DFT results

We ran r2SCAN+rVV10//PBE0-D3(BJ) on the gas-phase reaction Mo2O2Cl8 → 2 MoOCl4 (remark: not checked against measurements) and found that its Δ_dissH(298 K) is 36.5 kJ mol⁻¹.

When the gas-phase reaction [Nb(OEt)5]2 → 2 Nb(OEt)5 is calculated with ωB97M(2)//PBE0-D3(BJ) (remark: not checked against measurements), the 298 K dissociation enthalpy is 158.3 kJ mol⁻¹.

When the gas-phase reaction [InCl2(NEtMe)]2 → 2 InCl2(NEtMe) is calculated with r2SCAN-D4//PBE0-D3(BJ) (remark: not checked against measurements), the 298 K dissociation enthalpy is 243.6 kJ mol⁻¹.

We ran PBE0-D3(BJ) on the gas-phase reaction Al2I6 → 2 AlI3 (remark: not checked against measurements) and found that its Δ_dissH(298 K) is 116.2 kJ mol⁻¹ and its entropy change on reaction at a temperature of 298 K and a pressure of 1 bar is 180 J/(mol K).

We ran ωB97M(2)//PBE0-D3(BJ) on the gas-phase reaction [WF5]2 → 2 WF5 (remark: not checked against measurements; a ground state's spin is unsure) and found that its 298 K dissociation enthalpy is 155.9 kJ mol⁻¹.

When the gas-phase reaction Ti2F8 → 2 TiF4 is calculated with rev-vdW-DF2//PBE0-D3(BJ) (remark: not checked against measurements), the Δ_dissH(298 K) is 15.9 kJ mol⁻¹.

We ran ωB97M-V//PBE0-D3(BJ) in PySCF on the gas-phase reaction [La(OH)3]2 → 2 La(OH)3 (remark: not checked against measurements) and found that its 298 K dissociation enthalpy is 239.1 kJ mol⁻¹.

When the gas-phase reaction [HfI4]2 → 2 HfI4 is calculated with ωB97M(2)//PBE0-D3(BJ) (remark: not checked against measurements), the 298 K dissociation enthalpy is 40.6 kJ mol⁻¹.